DFT results

## bare GaN(10-10), ordered monolayer of the sulfonic acid C8H18O3S (R-SO3H → RSO3* + H*, R = octyl, H* on a surface anion), 4.06 molecules per nm², 2 per cell
rev-vdW-DF2 results
no. of gauche bonds in tails: 0 per cell
mean number of surface anchoring bonds: 1.5 per molecule
mean bond length between adsorbate O and surface Ga: 1.98 Å

## bare CoSi2(111), ending in a Si-Co-Si trilayer, ordered monolayer of the phosphonic acid C12H27O3P (R-PO(OH)2 → RPO3H* + ½ H2, R = dodecyl), 3.28 molecules per nm², 2 per cell
rev-vdW-DF2 results
no. of gauche bonds in tails: 0 per cell
mean number of surface anchoring bonds: 1.5 per molecule
mean bond length between adsorbate O and surface Si: 1.74 Å

## bare Ir(111), ordered monolayer of the amine C8H19N (R-NH2 → RNH2*, R = octyl), 3.93 molecules per nm², 1 per cell
rev-vdW-DF2 results
no. of gauche bonds in tails: 0 per cell
mean number of surface anchoring bonds: 1 per molecule
adsorbate–substrate bond distance r(N–Ir): 2.18 Å

## clean rutile TiO2(110), ordered monolayer of the phosphonic acid C11H26NO3P (R-PO(OH)2 → RPO3H* + H*, R = 11-aminoundecyl, H* on a surface anion), 2.61 molecules/nm², 1 per cell
rev-vdW-DF2 results
remark: sensitive to the slab's thickness
no. of gauche bonds in tails: 0 per cell
mean number of surface anchoring bonds: 2 per molecule
mean bond length between adsorbate O and surface Ti: 2.04 Å

## bare Re(0001), ordered monolayer of the carboxylic acid C9H18O2 (R-COOH → RCOO* + ½ H2, R = octyl), 5.08 molecules per nm², 1 per cell
rev-vdW-DF2 results
no. of gauche bonds in tails: 0 per cell
mean number of surface anchoring bonds: 2 per molecule
mean bond length between adsorbate O and surface Re: 2.13 Å

## pristine MgO(100), ordered monolayer of the thiol C8H18S (R-SH → RS* + H*, R = octyl, H* on a surface anion), 3.25 molecules/nm², 2 per cell
rev-vdW-DF2 results
remark: protons moved, so the layer isn't quite the equation's product
no. of gauche bonds in tails: 0 per cell
mean number of surface anchoring bonds: 1 per molecule
mean bond length between adsorbate S and surface Mg: 2.68 Å

## bare β-Mo2N(001), ordered monolayer of the thiol C4H10S (R-SH → RS* + ½ H2, R = butyl), 3.69 molecules per nm², 2 per cell
rev-vdW-DF2 results
remark: r2SCAN+rVV10's magnetism here may be an artefact
no. of gauche bonds in tails: 0 per cell
mean number of surface anchoring bonds: 4 per molecule
mean bond length between adsorbate S and surface Mo: 2.58 Å

## pristine AlN(10-10), ordered monolayer of the amine C18H39N (R-NH2 → RNH2*, R = octadecyl), 3.24 molecules/nm², 1 per cell
rev-vdW-DF2 results
remark: protons moved, so the layer isn't quite the equation's product
no. of gauche bonds in tails: 0 per cell
mean number of surface anchoring bonds: 1 per molecule
adsorbate–substrate bond distance r(N–Al): 1.84 Å

## pristine TiC(100), ordered monolayer of the carboxylic acid C9H18O2 (R-COOH → RCOO* + ½ H2, R = octyl), 3.57 molecules/nm², 1 per cell
rev-vdW-DF2 results
no. of gauche bonds in tails: 0 per cell
mean number of surface anchoring bonds: 2 per molecule
mean bond length between adsorbate O and surface Ti: 2.06 Å

## bare β-Ga2O3(010), ordered monolayer of the phosphonic acid C18H39O3P (R-PO(OH)2 → RPO3H* + H*, R = octadecyl, H* on a surface anion), 2.91 molecules per nm², 2 per cell
rev-vdW-DF2 results
remark: protons moved, so the layer isn't quite the equation's product; includes a rearrangement of the surface
no. of gauche bonds in tails: 0 per cell
mean number of surface anchoring bonds: 2.5 per molecule
mean bond length between adsorbate O and surface Ga: 2.00 Å

## bare (-111)-oriented monoclinic ZrO2 surface, ordered monolayer of the sulfonic acid C4H10O3S (R-SO3H → RSO3* + H*, R = butyl, H* on a surface anion), 4.51 molecules/nm², 2 per cell
rev-vdW-DF2 results
no. of gauche bonds in tails: 0 per cell
mean number of surface anchoring bonds: 1.5 per molecule
mean bond length between adsorbate O and surface Zr: 2.20 Å

## bare tetragonal SrTiO3(001), SrO-ended, ordered monolayer of the phosphonic acid C18H39O3P (R-PO(OH)2 → RPO3H* + H*, R = octadecyl, H* on a surface anion), 3.3 molecules/nm², 1 per cell
rev-vdW-DF2 results
remark: protons moved, so the layer isn't quite the equation's product; includes a rearrangement of the surface
no. of gauche bonds in tails: 0 per cell
mean number of surface anchoring bonds: 5 per molecule
mean bond length between adsorbate O and surface Sr: 2.66 Å

## adsorbate-free Ni(111) surface, ordered monolayer of the phosphonic acid C11H25O4P (R-PO(OH)2 → RPO3H* + ½ H2, R = 11-hydroxyundecyl), 3.85 molecules/nm², 1 per cell
rev-vdW-DF2 results
no. of gauche bonds in tails: 0 per cell
mean number of surface anchoring bonds: 3 per molecule
mean bond length between adsorbate O and surface Ni: 2.10 Å